When VNi₄Pt₄ in #139 is calculated with r2SCAN meta-GGA, the mean Bader charge on vanadium atoms is 1.36 e, the mean Bader charge on nickel atoms is 0.18 e and the mean Bader charge on platinum atoms is -0.52 e.
When Ti₂VIr in #40 is calculated with r2SCAN meta-GGA, the mean Bader charge on titanium atoms is 1.11 e, the mean Bader charge on vanadium atoms is 0.53 e and the mean Bader charge on iridium atoms is -2.74 e.